DFT-PBEsol predicts that the band of the umbrella of CH3 bonded to Al (one mode per cell) at the reacting site after the step AlMe3 → AlMe2* + Me* on Ru(0001) + 1/4 ML O (hcp hollows, 2×2) (cell area 1.0 nm²) (remark: not checked against measurements; the product may have lower forms) has an IR intensity per cell with the field normal to the surface of 1.6 km/mol. HSE06 (partly with r²SCAN force constants) + T-matrix and Boltzmann transport gives a substitutional Rh dopant in diamond cubic Si (charge-neutral, 1 unpaired spin) (remark: the same calculation in r2SCAN missed its lab check; leaves out scattering by the defect's spin or reorientation; rough, as its electronic state depends on the k-points) a defect concentration for a 10% reduction in lattice thermal conductivity at 300 K of 6.3e+17 cm^-3 and a defect concentration for a 50% reduction in lattice thermal conductivity at 300 K of 1.9e+19 cm^-3. r²SCAN with semicore states predicts that a Zn atom (bonded to 4 O at 1.95 to 2.00 Å) in amorphous InZnO_x (In/Zn = 1/3) (quenched sample no. 6, free of defects) (remark: such values missed their lab check; a learned potential made the glass) has a ⁶⁷Zn quadrupole coupling constant (C_Q) of 25.5 MHz. DFT-r2SCAN gives BP (F-43m) with S on 6.25% of the P sites (2.7×10²¹ cm⁻³) (periodic array of neutral dopants, at the undoped r2SCAN lattice, no spin-orbit coupling) (remark: not checked against measurements) a doped-to-undoped band velocity ratio at the Fermi surface, corrected for supercell band folding of 0.97, a spectral weight of the unfolded band at the Fermi surface of 93 %, a relative S weight in the band's Fermi-surface states of 7.1 % and a Fermi-surface band character from the original atom on the dopant site, before substitution of 3.9 %.